First-principles data

Q: What does TM give for MgB2SiO6 (space group R-3)?
A: The reciprocal of the direction-averaged inverse hole effective mass is 1.380 mₑ.

Task: estimate the LDA result for Li2RhO2F (space group P-3m1) (remark: doubtful).
Answer: reciprocal of the direction-averaged inverse hole effective mass 5.806 mₑ

Task: estimate the r2SCAN result for the zinc aluminum gallium oxide Zn4AlGa3O10 (space group Fmm2).
Answer: reciprocal of the direction-averaged inverse hole effective mass 2.758 mₑ

Q: What does rev-vdW-DF2 give for the magnesium aluminum selenide MgAl2Se4 (space group I-42m) (remark: doubtful)?
A: The reciprocal of the direction-averaged inverse hole effective mass is 0.900 mₑ.

Task: estimate the vdW-DF2 result for Sr3Zn2O5 (space group Immm) (remark: doubtful).
Answer: reciprocal of the direction-averaged inverse hole effective mass 2.120 mₑ

Task: estimate the r2SCAN result for Cs2Hg2Br2ICl3 (space group Pm) (remark: doubtful).
Answer: reciprocal of the direction-averaged inverse hole effective mass 1.637 mₑ

Q: What does r2SCAN give for the cesium cadmium thallium chloride CsCdTlCl6 (space group P312) (remark: doubtful)?
A: The reciprocal of the direction-averaged inverse hole effective mass is 8.524 mₑ.

Task: estimate the r2SCAN+D3(BJ)-ATM result for the cesium iridium oxide CsIrO2 (space group P-3m1) (remark: doubtful).
Answer: reciprocal of the direction-averaged inverse hole effective mass 1.521 mₑ